Computed values

According to r2SCAN+rVV10, the reaction Si-O + H2O → Si-OH + H-O of one molecule with one Si-O bond in amorphous SiO2 (at one 1.63 Å bond picked for a low transition state, with the attacked Si bonded to 4 O, and the leaving O to 2 Si at an angle of 117° to the bond) (remark: a learned potential made the glass; the attacked bond doesn't fully break) has a ΔZPE‡ relative to the separated gas molecule and glass host of -0.02 eV and a ZPE(products) − ZPE(free reactant molecule) − ZPE(empty glass) of 0.10 eV.
At the r2SCAN+rVV10 level, the reaction Si-C + H2 → Si-H + H-C of one molecule with one Si-C bond in hydrogen-free silicon oxycarbide glass with 9 atomic percent carbon (simulated as Si42C10O64) (Si–C 1.89 Å, one bond taken as typical, target Si linked to 3 O and 1 C, outgoing C linked to 4 Si at 107°/114°/117° to the bond) (remark: the glass is a bond-switching model; other bonds change too) shows a ΔZPE‡ relative to the separated gas molecule and glass host of 0.13 eV.
At the r2SCAN+rVV10 level, the reaction Si-O + HF → Si-F + H-O of one molecule with one Si-O bond in amorphous Si2N2O (at one 1.63 Å bond picked for a low transition state, with the attacked Si bonded to 3 O and 1 N, and the leaving O to 2 Si at an angle of 122° to the bond) (remark: a learned potential made the glass; the attacked bond doesn't fully break) shows a ΔZPE‡ relative to the separated gas molecule and glass host of -0.01 eV and a ZPE(products) − ZPE(free reactant molecule) − ZPE(empty glass) of 0.12 eV.
At the r2SCAN+rVV10 level, the reaction Si-H + NH3 → Si-NH2 + H2 of one molecule with one Si-H bond in amorphous SiCN:H with a hydrogen content of 39 at.% (simulation cell Si36N22C28H54) (cleavage of one 1.49 Å bond chosen for a low-lying transition state, between an attacked Si bonded to 1 H, 1 N and 2 C and a leaving H bonded to 1 Si) (remark: the glass is a bond-switching model; the highest of 2 saddles) shows a ΔZPE‡ relative to the separated gas molecule and glass host of 0.08 eV.
According to r2SCAN+rVV10, the etch step (*Si)3SiBr + Br(g) → (*Si)2SiBr2 + *Si• (Br• breaking the Si-Si back bond) on Si(111), with one Br on each top Si atom (1.15 nm² cell) (remark: its electronic state is in doubt; the saddle covers only part of the step; without the halogen atom's spin-orbit coupling) has a zero-point vibrational energy correction to the TS energy, with separated reactants as the zero of energy of -0.05 eV.
At the r2SCAN+rVV10 level, the reaction Si-O + H2O → Si-OH + H-O of one molecule with one Si-O bond in amorphous MgSiO3 (at one 1.6 Å bond picked for a low transition state, with the attacked Si bonded to 4 O, and the leaving O to 1 Si and 3 Mg at angles of 116°, 118° and 139° to the bond) (remark: a learned potential made the glass; other bonds change too; rough, as the saddle's unstable mode wasn't resolved; the attacked bond doesn't fully break; counted from a lower form of the glass) shows a ΔZPE‡ relative to the separated gas molecule and glass host of 0.08 eV.